| formula | case | theory | shortest distance from the molecule's S to the surface's Mo [Å] | net Bader charge of the adsorbed molecule [e] |
|---|---|---|---|---|
| clean Mo(110) | diethyl sulfide adsorbed, 1.12 nm² surface unit cell | r²SCAN+rVV10 | 2.43 | -0.20 |